Simulation summary

Compound, Case, Method, Remark, Result
"loss of one H atom from adsorbed CH2CCHCH to the Ru(10-15) surface, leaving CHCHCCH* and H*", -, harmonic transition-state theory on optB88-vdW//rev-vdW-DF2, the same calculation in rev-vdW-DF2 missed its lab check on barriers, "log₁₀ of the forward rate constant k_f (s⁻¹) at 200 °C 8.1; log₁₀ of the forward rate constant k_f (s⁻¹) at 300 °C 9.0; log₁₀ of the forward rate constant k_f (s⁻¹) at 400 °C 9.6; log10 of the reverse rate constant in s⁻¹ at 300 °C, per site at unit coverages 5.9"
the reaction SiH* → H* + Si* on Mo(110) precovered with 14.3 Si per nm², 1.12 nm² cell, harmonic transition-state theory on rev-vdW-DF2, this method missed its lab check on clean surfaces' barriers; the surface itself rearranges, log₁₀ of the forward rate constant k_f (s⁻¹) at 200 °C 9.7; log₁₀ of the forward rate constant k_f (s⁻¹) at 300 °C 10.2; log₁₀ of the forward rate constant k_f (s⁻¹) at 400 °C 10.6